Calculated properties

β-Ga2O3 (C2/m) with H on 2.78% of the O sites (1.6×10²¹ cm⁻³), periodic array of neutral dopants, site beside 3 Ga (1 of them tetrahedral), at the undoped r2SCAN lattice, site symmetry m, no spin-orbit coupling; HSE06 on r2SCAN geometries (remark: this method missed its lab check; another form is close in energy, and other methods may prefer it; the Fermi level is uncertain); Fermi level above the valence band edge: 5.338 eV; rise of the absorption edge: 1.213 eV
Si3Ge (P-4m2) with Bi on 6.25% of the Ge sites (7.5×10²⁰ cm⁻³), ordered alloy, periodic array of neutral dopants, at the undoped r2SCAN lattice, no spin-orbit coupling; LAK on r2SCAN geometries (remark: the same calculation in HSE06 missed its lab check; the sampled k-points may miss some valleys); Fermi level above the valence band edge: 1.226 eV; optical effective mass of the electrons: 0.454 m_e; unscreened plasma energy: 1.51 eV
ZnO:Lu (P63mc, [Lu] = 2.6×10²¹ cm⁻³, 6.25% of Zn sites), neutral dopants in a periodic supercell, undoped r2SCAN lattice parameters, without SOC; HSE06 on r2SCAN geometries (remark: this method missed its lab check); Fermi level above the valence band edge: 4.093 eV; rise of the absorption edge: 1.818 eV; optical effective mass of the electrons: 0.532 m_e; unscreened plasma energy: 2.62 eV
ZnO:B (P63mc, [B] = 2.6×10²¹ cm⁻³, 6.25% of Zn sites), neutral dopants in a periodic supercell, undoped r2SCAN lattice parameters, without SOC; HSE06 on r2SCAN geometries (remark: this method missed its lab check; the Fermi level is uncertain); Fermi level above the valence band edge: 3.705 eV; rise of the absorption edge: 1.429 eV
Si3Ge (P-4m2) doped with antimony to 7.5×10²⁰ cm⁻³ (2.08% of the silicon sites), ordered alloy, periodic array of neutral dopants, site beside 2 Si and 2 Ge, at the undoped r2SCAN lattice, site symmetry mm2, no spin-orbit coupling; HSE06 on r2SCAN geometries (remark: this method missed its lab check; another form is close in energy, and other methods may prefer it; the sampled k-points may miss some valleys); Fermi level above the valence band edge: 1.263 eV; optical effective mass of the electrons: 0.430 m_e; unscreened plasma energy: 1.55 eV
InGaZnO4 (R3m) with [Ge_Zn] = 7.7×10²⁰ cm⁻³ (6.25% of all Zn sites), host crystal with unmixed Ga and Zn layers at its undoped r2SCAN lattice constants, regularly spaced neutral dopants, without spin-orbit effects; LAK on r2SCAN geometries (remark: the same calculation in HSE06 missed its lab check); Fermi level above the valence band edge: 3.344 eV; rise of the absorption edge: 1.388 eV; optical effective mass of the electrons: 0.495 m_e; unscreened plasma energy: 2.07 eV
SiGe (space group F-43m) doped with 2.2×10²⁰ cm⁻³ Bi occupying 0.926% of the Si sublattice, atomically ordered alloy, neutral dopants on a regular lattice, r2SCAN cell of the dopant-free crystal, SOC off; LAK on r2SCAN geometries (remark: the same calculation in HSE06 missed its lab check; the Fermi level is uncertain); Fermi level above the valence band edge: 1.214 eV
crystalline InGaZnO4 (R3m) at a substitutional Ta doping level of 3.1×10²¹/cm³ (Ga-site fraction 25%), host crystal with unmixed Ga and Zn layers at its undoped r2SCAN lattice constants, regularly spaced neutral dopants, without spin-orbit effects; LAK on r2SCAN geometries (remark: the same calculation in HSE06 missed its lab check; dopant states pin the Fermi level, so the carrier count is an estimate); Fermi level above the valence band edge: 4.281 eV; rise of the absorption edge: 2.297 eV; optical effective mass of the electrons: 0.706 m_e; unscreened plasma energy: 2.79 eV
3C-SiC (F-43m) with P on 1.56% of the Si sites (7.6×10²⁰ cm⁻³), periodic array of neutral dopants, at the undoped r2SCAN lattice, no spin-orbit coupling; r2SCAN (remark: the same calculation in HSE06 missed its lab check); Fermi level above the valence band edge: 2.120 eV; optical effective mass of the electrons: 0.346 m_e; unscreened plasma energy: 1.74 eV
crystalline InGaZnO4 (R3m) at a substitutional Si doping level of 1.4×10²¹/cm³ (Ga-site fraction 11.1%), host crystal with unmixed Ga and Zn layers at its undoped r2SCAN lattice constants, regularly spaced neutral dopants, without spin-orbit effects; TASK on r2SCAN geometries (remark: the same calculation in HSE06 missed its lab check); Fermi level above the valence band edge: 3.895 eV; rise of the absorption edge: 1.240 eV; optical effective mass of the electrons: 0.479 m_e; unscreened plasma energy: 1.98 eV
GaAs (F-43m) with Si on 3.7% of the Ga sites (8.1×10²⁰ cm⁻³), periodic array of neutral dopants, at the undoped r2SCAN lattice, no spin-orbit coupling; TASK on r2SCAN geometries (remark: the same calculation in HSE06 missed its lab check; the sampled k-points may miss some valleys); Fermi level above the valence band edge: 2.127 eV; rise of the absorption edge: 0.654 eV; optical effective mass of the electrons: 0.214 m_e; unscreened plasma energy: 2.29 eV
Ge (Fd-3m) doped with 1.56 at.% substitutional Sb (6.8×10²⁰ cm⁻³), neutral dopants arranged periodically, fixed undoped r2SCAN cell, without spin-orbit interaction, Ec evaluated at L; HSE06 on r2SCAN geometries (remark: this method missed its lab check; the sampled k-points may miss some valleys); Fermi level above the valence band edge: 1.117 eV; rise of the absorption edge: 0.443 eV; optical effective mass of the electrons: 0.166 m_e; unscreened plasma energy: 2.38 eV
InGaZnO4 (R3m) with [Ti_In] = 7.7×10²⁰ cm⁻³ (6.25% of all In sites), host crystal with unmixed Ga and Zn layers at its undoped r2SCAN lattice constants, regularly spaced neutral dopants, without spin-orbit effects; LAK on r2SCAN geometries (remark: the same calculation in HSE06 missed its lab check; the band is ill-defined, so it's taken as rigid; dopant states pin the Fermi level, so the carrier count is an estimate); Fermi level above the valence band edge: 2.899 eV; rise of the absorption edge: 0.926 eV
In2O3 (Ia-3) doped with chlorine to 9.5×10²⁰ cm⁻³ (2.08% of the oxygen sites), neutral dopants in a periodic supercell, undoped r2SCAN lattice parameters, without SOC; LAK on r2SCAN geometries (remark: the same calculation in HSE06 missed its lab check); Fermi level above the valence band edge: 3.106 eV; rise of the absorption edge: 1.204 eV; optical effective mass of the electrons: 0.395 m_e; unscreened plasma energy: 1.82 eV
4H-SiC (P63mc) with P on 2.78% of the C sites (1.3×10²¹ cm⁻³), periodic array of neutral dopants, site beside 4 Si (hexagonal), at the undoped r2SCAN lattice, site symmetry 3m, no spin-orbit coupling; TASK on r2SCAN geometries (remark: the same calculation in HSE06 missed its lab check; another form is close in energy, and other methods may prefer it); Fermi level above the valence band edge: 3.173 eV; optical effective mass of the electrons: 0.435 m_e; unscreened plasma energy: 2.06 eV
ZnO (P63mc) with In on 1.39% of the Zn sites (5.9×10²⁰ cm⁻³), periodic array of neutral dopants, at the undoped r2SCAN lattice, no spin-orbit coupling; LAK on r2SCAN geometries (remark: the same calculation in HSE06 missed its lab check); Fermi level above the valence band edge: 2.216 eV; rise of the absorption edge: 0.841 eV; optical effective mass of the electrons: 0.404 m_e; unscreened plasma energy: 1.42 eV
InGaZnO4 (R3m) with Ti on 6.25% of the Zn sites (7.7×10²⁰ cm⁻³), crystal with Ga and Zn in separate layers, periodic array of neutral dopants, at the undoped r2SCAN lattice, no spin-orbit coupling; r2SCAN (remark: the same calculation in HSE06 missed its lab check; the Fermi level is uncertain); Fermi level above the valence band edge: 3.168 eV; rise of the absorption edge: 1.446 eV
P42/mnm phase of SnO2 containing 1.1×10²¹ niobium atoms per cm³ in place of 4.17% of its tin atoms, neutral dopants in a periodic supercell, undoped r2SCAN lattice parameters, without SOC; TASK on r2SCAN geometries (remark: the same calculation in HSE06 missed its lab check; dopant states pin the Fermi level, so the carrier count is an estimate); Fermi level above the valence band edge: 3.064 eV; rise of the absorption edge: 0.450 eV
P42/mnm phase of SnO2 containing 1.7×10²¹ molybdenum atoms per cm³ in place of 6.25% of its tin atoms, neutral dopants in a periodic supercell, undoped r2SCAN lattice parameters, without SOC; r2SCAN (remark: the same calculation in HSE06 missed its lab check; dopant states pin the Fermi level, so the carrier count is an estimate); Fermi level above the valence band edge: 2.212 eV; rise of the absorption edge: 0.449 eV
4H-SiC (P63mc) with As on 2.78% of the C sites (1.3×10²¹ cm⁻³), periodic array of neutral dopants, site beside 4 Si (hexagonal), at the undoped r2SCAN lattice, site symmetry 3m, no spin-orbit coupling; r2SCAN (remark: the same calculation in HSE06 missed its lab check; another form is close in energy, and other methods may prefer it); Fermi level above the valence band edge: 2.715 eV; optical effective mass of the electrons: 0.446 m_e; unscreened plasma energy: 2.04 eV
β-Ga2O3 (space group C2/m) doped with 3.2×10²¹ cm⁻³ Si (8.33% substitution on the Ga sublattice), neutral dopant in a periodic supercell, site coordinated by 4 O, undoped r2SCAN lattice parameters, without SOC; LAK on r2SCAN geometries (remark: the same calculation in HSE06 missed its lab check); Fermi level above the valence band edge: 5.047 eV; rise of the absorption edge: 1.814 eV; optical effective mass of the electrons: 0.598 m_e; unscreened plasma energy: 2.70 eV
ZnO (P63mc) with Zr on 1.39% of the Zn sites (5.9×10²⁰ cm⁻³), periodic array of neutral dopants, at the undoped r2SCAN lattice, no spin-orbit coupling; TASK on r2SCAN geometries (remark: the same calculation in HSE06 missed its lab check); Fermi level above the valence band edge: 3.144 eV; rise of the absorption edge: 1.220 eV; optical effective mass of the electrons: 0.463 m_e; unscreened plasma energy: 1.87 eV
InGaZnO4 (R3m) with Al on 11.1% of the Zn sites (1.4×10²¹ cm⁻³), crystal with Ga and Zn in separate layers, periodic array of neutral dopants, at the undoped r2SCAN lattice, no spin-orbit coupling; r2SCAN (remark: the same calculation in HSE06 missed its lab check); Fermi level above the valence band edge: 3.171 eV; rise of the absorption edge: 1.435 eV; optical effective mass of the electrons: 0.469 m_e; unscreened plasma energy: 2.00 eV
Si3Ge (P-4m2) doped with bismuth to 7.5×10²⁰ cm⁻³ (2.08% of the silicon sites), ordered alloy, periodic array of neutral dopants, site beside 2 Si and 2 Ge, at the undoped r2SCAN lattice, site symmetry mm2, no spin-orbit coupling; HSE06 on r2SCAN geometries (remark: this method missed its lab check; another form is close in energy, and other methods may prefer it; the sampled k-points may miss some valleys); Fermi level above the valence band edge: 1.214 eV; optical effective mass of the electrons: 0.432 m_e; unscreened plasma energy: 1.55 eV